Calculated properties

formula & space group & system & method & remark & result \\
\hline
triclinic AgSnF$_{6}$ & No. 2 & neutral vacancy on the F sublattice (V$_\text{F}$) (site 3 of 3), 32 atoms per supercell & DFT-HSE06 & - & density of states within about 0.4 eV of the Fermi energy 0.330 states/eV per atom \\
Au3InSbBi & P21/m & - & DFT-PBEsol & - & density of states within about 0.4 eV of the Fermi energy 0.426 states/eV per atom; Voigt–Reuss–Hill shear modulus 15.42 GPa; Hill-averaged Young's modulus 43.41 GPa; isotropic Poisson ratio (VRH) 0.408; isotropic aggregate V$_{P}$ 2.778 km s⁻¹; polycrystalline transverse sound velocity 1.095 km s⁻¹ \\
orthorhombic WPt$_{3}$ & No. 59 & neutral vacancy on the Pt sublattice (V$_\text{Pt}$) (site 2 of 2), 32 atoms per supercell & DFT-PBEsol & - & density of states within about 0.4 eV of the Fermi energy 0.594 states/eV per atom \\
tetragonal Fe$_{13}$Co$_{2}$Ir & No. 123 & - & DFT-PBEsol & - & density of states within about 0.4 eV of the Fermi energy 0.817 states/eV per atom; degree of spin polarisation around E$_{F}$ 10.56 %; Voigt–Reuss–Hill shear modulus 103.6 GPa; Hill-averaged Young's modulus 267.3 GPa; single-crystal elastic constant C11 302.2 GPa; single-crystal elastic constant C12 165.0 GPa \\
cubic V$_{6}$RhCo & No. 200 & Ni replacing Co (Ni$_\text{Co}$), on 1 of 4 sublattice sites & DFT-HSE06 & - & density of states within about 0.4 eV of the Fermi energy 0.590 states/eV per atom \\
Ti3CN2 & P21/m & Ge substituting for C, 1 in 4 & DFT-HSE06 & - & density of states within about 0.4 eV of the Fermi energy 0.298 states/eV per atom \\
monoclinic Mo$_{5}$Ge$_{3}$ & No. 15 & - & DFT-HSE06 & - & density of states within about 0.4 eV of the Fermi energy 0.493 states/eV per atom \\
TaNi$_{2}$Te$_{3}$ & - & Pd replacing Ni (Pd$_\text{Ni}$) (9-fold site) in a sheet, on 1 of 12 sublattice sites & WC & - & density of states within about 0.4 eV of the Fermi energy 0.603 states/eV per atom \\
tetragonal Mg$_{2}$MnCoNi$_{4}$N$_{2}$ & No. 139 & - & DFT (LDA) & not the ground state & density of states within about 0.4 eV of the Fermi energy 0.792 states/eV per atom; degree of spin polarisation around E$_{F}$ -13.00 % \\
orthorhombic MnFe$_{5}$Co$_{6}$ & No. 71 & neutral B at an interstitial site (B$_\text{i}$), 24 atoms per supercell & r2SCAN+rVV10 & - & density of states within about 0.4 eV of the Fermi energy 0.368 states/eV per atom; degree of spin polarisation around E$_{F}$ -21.12 %; total magnetic moment per cell 56.14 Bohr magnetons; largest local spin magnetic moment μ$_{spin}$ 3.140 Bohr magnetons \\
tetragonal Ca$_{2}$IrCuN & No. 123 & neutral vacancy on the N sublattice (V$_\text{N}$), 30 atoms per supercell & r2SCAN+SOC & - & density of states within about 0.4 eV of the Fermi energy 0.371 states/eV per atom \\
tetragonal Mg$_{5}$HfAg$_{4}$ & No. 123 & neutral vacancy on the Hf sublattice (V$_\text{Hf}$), 40 atoms per supercell & BEEF-vdW & - & density of states within about 0.4 eV of the Fermi energy 0.443 states/eV per atom \\
orthorhombic La$_{2}$Pd$_{3}$AuAs$_{4}$ & No. 21 & Zr replacing La (Zr$_\text{La}$), on 1 of 6 sublattice sites & DFT-PBEsol & - & density of states within about 0.4 eV of the Fermi energy 0.371 states/eV per atom \\
rhombohedral Sc$_{4}$Pt$_{3}$Ga & No. 166 & neutral vacancy on the Pt sublattice (V$_\text{Pt}$) (8-fold site), 32 atoms per supercell & optB86b-vdW & - & density of states within about 0.4 eV of the Fermi energy 0.667 states/eV per atom \\
tetragonal MnPd$_{6}$In & No. 123 & neutral Pd antisite on the In site (Pd$_\text{In}$), 32 atoms per supercell & LDA (VWN) & - & density of states within about 0.4 eV of the Fermi energy 1.003 states/eV per atom; degree of spin polarisation around E$_{F}$ 4.56 %; total magnetic moment per cell 17.68 Bohr magnetons; largest local spin magnetic moment μ$_{spin}$ 3.836 Bohr magnetons \\
rhombohedral Pt$_{2}$CuIn$_{4}$ & No. 166 & Pd replacing Pt (Pd$_\text{Pt}$), on 1 of 8 sublattice sites & HISS & - & density of states within about 0.4 eV of the Fermi energy 0.368 states/eV per atom \\
tetragonal CoNiCu & No. 99 & neutral vacancy on the Co sublattice (V$_\text{Co}$) (next to 4 Co and 8 Cu), 54 atoms per supercell & DFT-r2SCAN & - & density of states within about 0.4 eV of the Fermi energy 0.902 states/eV per atom; degree of spin polarisation around E$_{F}$ -65.11 %; total magnetic moment per cell 42.59 Bohr magnetons; largest local spin magnetic moment μ$_{spin}$ 2.003 Bohr magnetons \\
AuAg4Al & Cmmm & neutral Au-on-Al antisite, 36-atom cell & DFT-PBEsol & - & density of states within about 0.4 eV of the Fermi energy 0.288 states/eV per atom \\
MoAlN2 & P3m1 & C substituting for N (next to 3 Al and 1 Mo), 25% C & rev-vdW-DF2 & - & density of states within about 0.4 eV of the Fermi energy 0.450 states/eV per atom \\
tetragonal LaCu$_{4}$P$_{3}$ & No. 123 & - & DFT-HSE06 & - & density of states within about 0.4 eV of the Fermi energy 0.255 states/eV per atom \\
rock-salt NbC & No. 225 & - & DFT-PBEsol & - & density of states within about 0.4 eV of the Fermi energy 0.360 states/eV per atom \\
rhombohedral Ti$_{5}$Ta$_{3}$C$_{4}$ & No. 160 & Hf replacing Ti (Hf$_\text{Ti}$) (site 1 of 3), on 1 of 20 sublattice sites & DFT-PBEsol & - & density of states within about 0.4 eV of the Fermi energy 0.641 states/eV per atom \\
CrB-type NiB & - & F replacing B (F$_\text{B}$), on 1 of 12 sublattice sites & optB88-vdW & - & density of states within about 0.4 eV of the Fermi energy 0.370 states/eV per atom \\
monoclinic NbW$_{3}$S$_{7}$Se & No. 8 & As replacing S (As$_\text{S}$) (site 4 of 7), on 1 of 14 sublattice sites & GFN1-xTB (tight binding) & - & density of states within about 0.4 eV of the Fermi energy 0.412 states/eV per atom \\
tetragonal Ti$_{5}$Te$_{4}$ & No. 87 & Cl replacing Te (Cl$_\text{Te}$), on 1 of 12 sublattice sites & DFT-r2SCAN & - & density of states within about 0.4 eV of the Fermi energy 0.799 states/eV per atom \\
orthorhombic BaMgAg & No. 62 & Li replacing Mg (Li$_\text{Mg}$), on 1 of 8 sublattice sites & WC & - & density of states within about 0.4 eV of the Fermi energy 0.675 states/eV per atom \\
MnIr7 & I4/mmm & - & r2SCAN+rVV10 & - & density of states within about 0.4 eV of the Fermi energy 0.890 states/eV per atom; largest local spin magnetic moment μ$_{spin}$ 3.702 Bohr magnetons \\
Zr5Pb3 & P63/mcm & Hf substituting for Zr (8-fold site), 1 in 20 & r2SCAN+SOC & - & density of states within about 0.4 eV of the Fermi energy 0.650 states/eV per atom \\
orthorhombic CaAg$_{2}$In$_{2}$ & No. 69 & Sc replacing Ca (Sc$_\text{Ca}$), on 1 of 6 sublattice sites & DFT-r2SCAN & - & density of states within about 0.4 eV of the Fermi energy 0.408 states/eV per atom \\
orthorhombic WMo$_{3}$CrC$_{5}$ & No. 38 & Co replacing Cr (Co$_\text{Cr}$), on 1 of 5 sublattice sites & optPBE-vdW & - & density of states within about 0.4 eV of the Fermi energy 0.284 states/eV per atom \\
rhombohedral TaSiC$_{2}$ & No. 160 & neutral vacancy on the Ta sublattice (V$_\text{Ta}$), 28 atoms per supercell & LAK & doubtful: the average over energy may be far from the value at the Fermi level itself, and can even change the other way & density of states within about 0.4 eV of the Fermi energy 0.225 states/eV per atom \\
monoclinic Sb$_{3}$AsTe$_{3}$ & No. 12 & neutral Te antisite on the Sb site (Te$_\text{Sb}$) (site 3 of 3), 42 atoms per supercell & HSE06+D3(BJ) & - & density of states within about 0.4 eV of the Fermi energy 0.190 states/eV per atom \\